Q: What does r2SCAN+rVV10 give for Ti-alloyed polar Pca2₁ HfO₂ with Ti on 6.25% of cation sites ((111) film at 0% biaxial strain, one quasi-random Hf30Ti2O64 cell)?
A: The cell volume normalised by the number of cation sites is 32.80 Å³, the average polar anion displacement relative to the fluorite structure is 0.284 Å and the average in-plane stress (positive = tensile, negative = compressive) is -0.2 GPa.